Computed values

an antiparallel bilayer of GaSe-type AlSe on GaSe in AbbA CbbC stacking (sites lettered from the bottom, anions in capitals, strained to a common lattice) was studied in HSE06-D3(BJ) on r²SCAN+rVV10 geometries (remark: not checked against measurements), where its potential step (top vacuum minus bottom vacuum) equals 33.1 mV.
Within rev-vdW-DF2 on r²SCAN+rVV10 geometries, the reaction B-N + HCl → B-Cl + H-N of one molecule with one B-N bond in sp²-bonded amorphous BN (at one 1.47 Å bond picked as typical, with the attacked B bonded to 3 N, and the leaving N to 3 B at angles of 110° and 122° to the bond) (remark: the same calculation in r2SCAN+rVV10 missed its lab check on reaction energies; the glass is a bond-switching model; the molecule splits at another bond first) is found to have a ΔEr with respect to the isolated gas molecule and the empty glass host (exothermic if < 0) of -0.19 eV.
the reactant complex of the gas-phase oxidative addition NbCp(CO)3 + SiH2Cl2 → Nb(SiH2Cl)CpCl(CO)3 (singlet) was studied in r²SCAN-D4//ωB97X-D3(BJ) (remark: not checked against measurements), where its relative enthalpy ΔH at 298 K (isolated reactants taken as zero) equals -102.7 kJ mol⁻¹.
Within PBE0-D3(BJ)/SMD//B3LYP-D4 with no outer waters and a literature proton hydration energy, the deprotonation of [Cd(C2O4)(H2O)4] in water to give [Cd(C2O4)(OH)(H2O)2]⁻, H2O and H⁺ (ligand, in any protonation state: oxalate) (remark: the same calculation in ωB97M-V/SMD missed its lab check; the method's mean absolute error on like measurements is 4.1 log units) is found to have a pKa (25 °C) of 11.2.
gaseous NiH(GeH3)Cl2 was studied in ωB97M-V//ωB97X-D3(BJ) (remark: spin-contaminated; a species has a lower, rearranged form), where its E(triplet) − E(singlet) equals 9.2 kJ mol⁻¹.
A surface O atom (bonded to Si, and to Ga of the adsorbate; 0.3 Å below the adsorbate-free surface's top heavy atom) beside the adsorbed product of the step O-GaEt2* → O-GaHEt* + CH2=CH2 (earlier: GaEt3 binds at O-H and loses Et as C2H6) on α-cristobalite SiO2 (101) with silanol number αOH = 4.9 nm⁻² (single silanols) (coverage 0.61 per nm²) was studied in r²SCAN+rVV10 (remark: the product may have lower forms), where its d_O-Si equals 1.58 angstrom and its O–Ga bond length to the adsorbate equals 1.84 angstrom.
An O atom (neighbours Ga at 1.91 Å (which has 4 O), Zn at 1.92 Å (2 O), Zn at 2.12 Å (4 O), In at 2.27 Å (6 O); 3.37 Å from the defect) at an O vacancy holding one H (charge 0; as H on metal; the missing O was bonded to 1 In and 2 Zn; nearest metals Zn at 1.5 Å, Zn at 2.2 Å, In at 2.3 Å, Ga at 3.0 Å and Zn at 3.4 Å) in low-density amorphous InGaZnO4 (5.53 g/cm³) was studied in DFT-r2SCAN (remark: not checked against measurements; a learned potential made the glass; it may ionize in a larger cell; this form is never the stable one in HSE06), where its isotropic ¹⁷O hyperfine constant a_iso equals -54.9 MHz, its ¹⁷O hyperfine principal value (smallest in magnitude) equals -48.3 MHz, its principal ¹⁷O HFCC (middle in magnitude) equals -48.7 MHz and its principal ¹⁷O HFCC (largest in magnitude) equals -67.5 MHz.
Within DFT-HSE06, an O vacancy near the interface of Al2O3/SiO2 on Si(001) (0.9 Å into the amorphous SiO2 from interface 4, the lower (001) face of Si against SiO2, at a site bonded to 2 Si) (remark: one site in one model; includes a wider rearrangement of the stack; not converged with the cell's size; this method missed its lab check) is found to have a Hubbard U of the defect level, U_eff, with q = +1 as the middle charge state of -2.21 eV.
P on Ga's site in zinc-blende GaP (F-43m) (charge -1, spin 1/2, about C3v symmetry) was studied in DD-PBE0 on HSE06 geometries, where its N↑ − N↓ summed over all Ga atoms equals 0.16 electrons and its N↑ − N↓ summed over all P atoms equals 0.84 electrons.
The etch step *TaO + *Cl → TaOCl(g) (the Ta is an adatom, and takes Cl from the terrace) on Cl-covered Ta(110) (0.8 Cl atoms per nm² on the terrace) (1.23 nm² cell) was studied in r²SCAN+rVV10 (remark: not checked against measurements; the open-shell product is less sure), where its overall reaction energy to the desorbed products equals 6.44 eV and its ΔE_des of the gaseous product equals 6.40 eV.
polar Pca2₁ Hf0.5Zr0.5O2 with cation-site Sc and anion-site H fractions of 6.25% and 3.12% respectively (stress-free, one quasi-random Hf15Zr15Sc2O62H2 cell, single domain, axis 1 the long one and 3 along the polarization as counted from fluorite) was studied in DFT-PBEsol (remark: not checked against measurements), where its piezoelectric stress constant e33 equals -1.29 C m⁻², its piezoelectric stress constant e31 equals -1.41 C m⁻², its piezoelectric stress constant e32 equals -1.50 C m⁻², its piezoelectric stress constant e15 equals -0.23 C m⁻² and its piezoelectric stress constant e24 equals 0.64 C m⁻².
Bi migration by the vacancy mechanism in CoSi2 (Fm-3m) (on Si's site, paired with a vacancy of Si) was studied in DFT-r2SCAN, where its net atomic charge of Bi from Bader analysis, lowest-energy state equals 0.38 e, its magnetic moment of Bi in the lowest-energy state equals 0 Bohr magnetons, its relaxation volume Ω_rel of the lowest-energy state equals 4.3 Å^3, its d_min(Bi-Co) in the lowest-energy configuration equals 2.73 angstrom and its d_min(Bi-Si) in the lowest-energy configuration equals 2.87 angstrom.
Within LC-ωPBE-D3(BJ)/SMD//B3LYP-D4 with no outer waters, the aqueous conversion of [Ca(C2H7O7P2)(H2O)5]⁺ (distorted pentagonal bipyramidal, singlet, ligand bound by 2 phosphoryl O, protonated at alcohol O and phosphoryl O ×3) to [Ca(C2H7O7P2)(H2O)4]⁺ (octahedral, singlet, ligand bound by 2 phosphoryl O, protonated at alcohol O and phosphoryl O ×3) (balanced by liquid water; ligand, in any protonation state: 1-hydroxyethane-1,1-diphosphonate) (remark: not checked against measurements) is found to have a standard Gibbs free energy change at 25 °C of 2.4 kJ mol⁻¹.
the reaction Si2H6* + Br* → SiH3SiH2* + HBr* on Si-terminated TaSi2(10-12) precovered with 7.9 Br per nm² (1.53 nm² cell) was studied in rev-vdW-DF2 (remark: this method missed its lab check on clean surfaces' barriers; the surface itself rearranges; an adsorbed state may be short-lived; the layer has a lower arrangement that the search missed; the barrier may be too high, as the path starts above the reactants' lowest state; the layer rearranges into a higher form than its reference, and a lower one may exist; may include a further rebuilding of the surface), where its Ea,rev (from separately adsorbed products) equals 1.09 eV.
Within DD-PBE0 on HSE06 geometries, a substitutional Mn impurity at the Si site in sinoite (Si2N2O) (charge -1, spin 2, about C1 symmetry, nucleus: Mn with 1 O at 1.81 Å and 3 N at 1.87 to 1.96 Å, part of the defect and with the most spin) (remark: transition-metal guests' couplings missed their lab check; the orbital term is left out, and may be large) is found to have an isotropic ⁵⁵Mn HFC a_iso of -116 MHz and a uniaxial hyperfine parameter b of manganese-55 (defined by A∥ = a + 2b) of -24.1 MHz.
Within DFT-r2SCAN, a Zn atom (bonded to 3 O; 3.61 Å from the defect) at an O vacancy with one H 3.6 Å away (charge -1; as H on metal; the missing O was bonded to 3 In and 1 Ga; the metals nearest to the vacant site are Zn at 1.5 Å, Ga at 1.6 Å, In at 2.5 Å, Zn at 2.8 Å and Zn at 3.5 Å) in amorphous In-Ga-Zn oxide (In:Ga:Zn = 3:1:2) (remark: such values missed their lab check; a learned potential made the glass; it may ionize in a larger cell; metals trap two of the electrons, and in HSE06 such forms are almost never as stable as charge +1) is found to have a C_Q (e²qQ/h) of ⁶⁷Zn of 49.5 MHz and an electric field gradient asymmetry parameter of 0.37.